Calculated properties

Task: estimate the r²SCAN+rVV10//rev-vdW-DF2 result for adsorbed CH$_{3}$C(CH$_{3}$)O on Ru(0001) (remark: the same calculation in rev-vdW-DF2 missed its lab check on binding energies).
Answer: adsorption Gibbs free energy ΔG$_{ads}$(T, p) at T = 200 °C and p = 10 Pa, harmonic approximation 0.05 eV, adsorption Gibbs free energy ΔG$_{ads}$(T, p) at T = 300 °C and p = 10 Pa, harmonic approximation 0.34 eV and adsorption Gibbs free energy ΔG$_{ads}$(T, p) at T = 400 °C and p = 10 Pa, harmonic approximation 0.62 eV

Task: estimate the ωB97X-D3(BJ) result for the reactant-side complex (gas-phase protolysis, WOF$_{4}$ + N$_{2}$H$_{4}$ → WO(NH$_{2}$NH)F$_{3}$ + HF) (spin multiplicity 1).
Answer: entropy relative to the separated reactants at 298 K and 1 bar -154.7 J/(mol K) and net Hirshfeld charge on the first reactant moiety -0.24 e

Q: What does rev-vdW-DF2 on r²SCAN+rVV10 geometries give for one Sc atom on free-standing monolayer 1H-MoSe2 with a vacancy of one Mo and all its six Se neighbours (remark: not checked against measurements; may not be converged; the empty opening is metastable; assumes that the spin changes freely; leaving the opening costs more)?
A: The penetration barrier through the sheet from the landing site is 0.06 eV.

Q: What does harmonic transition-state theory on RPBE//rev-vdW-DF2 give for the reaction SiCl3* → SiCl2* + Cl* on Ni-terminated δ-Ni2Si(100) (axes b < a < c)?
A: The log10 k$_{fwd}$ (s⁻¹) at 200 °C is 8.4, the log10 k$_{fwd}$ (s⁻¹) at 300 °C is 9.1, the log10 k$_{fwd}$ (s⁻¹) at 400 °C is 9.6 and the lg(k$_{rev}$/s⁻¹) at 300 °C, site-normalised, unit coverages is 8.8.

Q: What does r2SCAN give for diffusion of the Si vacancy along the coincidence interface of C54 TiSi2(001) with bcc Ta(110) (matched at 6:15 surface cells, rotated by 10.7°, Ta strained by 1.6% and 0.2%, with a the shortest axis and c the longest) (remark: this method missed its lab check; an idealized interface)?
A: The [110] migration barrier is 1.78 eV, the in-plane diffusion barrier normal to [110] is 1.78 eV, the lowest-direction migration energy relative to bulk is 1.39 eV and the migration barrier in the easiest direction minus the bulk's, plus the segregation energy is -0.61 eV.

Task: estimate the HSE06 on r²SCAN geometries result for an O atom (bonded to 3 In and 1 Zn; 3.50 Å from the defect) at an O vacancy holding two H (charge +2; as one H on metal and a hydroxyl; the missing O was bonded to 2 In and 1 Ga; nearest metals Ga at 1.9 Å, In at 2.0 Å, In at 2.3 Å, Ga at 3.3 Å and Zn at 3.6 Å) in amorphous phase of InGaZnO$_{4}$ (3 K/ps quench) (remark: such values missed their lab check; a learned potential made the glass; the sign means little, as η is near 1).
Answer: ¹⁷O quadrupole coupling C_Q (eQV_zz/h) 2.77 MHz

Q: What does scalar-relativistic PBE0 give for the Mg–I pair (neutral atoms, isolated) (lowest electronic state found, classical scattering, repulsive part of the potential, vs. center-of-mass energy) (remark: not checked against measurements)?
A: The transport cross section at 100 eV is 3.99 Å², the transport cross section at 300 eV is 2.33 Å², the transport cross section at 1000 eV is 1.18 Å² and the transport cross section at 3000 eV is 0.550 Å².

Task: estimate the ωB97M-V//ωB97X-D3(BJ) result for the gas-phase dissociation Zn(OtBu) → Zn + OtBu (remark: not checked against measurements).
Answer: bond strength (BDE, 0 K) 1.21 eV